PET-OMat-S (machine-learned potential) run on Sc₅AlN₆ (space group C2/m) (remark: without LO-TO splitting) finished: ω_max(Γ) = 680 cm-1
PET-OMat-S (machine-learned potential) run on Hf₂WC₃ (space group I4/mmm) finished: atomic volume = 11.7 Å³ per atom
DFT (PBEsol) run on aluminum monoselenide, free-standing 2D crystal, uniaxial Δa/a0 = +1.5% at fixed transverse dimensions, with a the shortest lattice vector finished: E_vac − E_VBM = 5.13 eV
PET-OMat-S (machine-learned potential) run on MnFe3 (space group P2/m) finished: softest optical mode frequency at q = 0 (negative if unstable) = 158.3 cm-1